Calculated properties

tetragonal (P42/nmc) ZrO2 with Sc on 6.25% of the cation sites and compensating vacancies on 1.56% of the O sites, clamped to the polar phase's (111) plane at +1% biaxial strain, in its own lowest orientation, one quasi-random Zr30Sc2O63 cell; r2SCAN+rVV10; effective CN of Sc: 5.7; mean bond length around Sc: 2.124 Å; effective CN of Zr: 6.6; mean bond length around Zr: 2.154 Å; effective CN of O: 3.3; mean bond length around O: 2.153 Å
polar Pca2₁ phase of Hf₀.₅Zr₀.₅O₂ with 6.25 cat.% Sc and compensating vacancies on 1.56% of O sites, (111) film at +2% biaxial strain, one quasi-random Hf15Zr15Sc2O63 cell; r2SCAN+rVV10; effective CN of Sc: 6.0; mean bond length around Sc: 2.142 Å; effective CN of Hf: 6.6; mean bond length around Hf: 2.139 Å; effective CN of Zr: 6.5; mean bond length around Zr: 2.149 Å
polar Pca2₁ phase of HfO₂ with 6.25 cat.% Sc and compensating vacancies on 1.56% of O sites, (111) film at 0% biaxial strain, one quasi-random Hf30Sc2O63 cell; r2SCAN+rVV10; effective CN of Sc: 6.2; mean bond length around Sc: 2.136 Å; effective CN of Hf: 6.7; mean bond length around Hf: 2.128 Å; effective CN of O: 3.4; mean bond length around O: 2.128 Å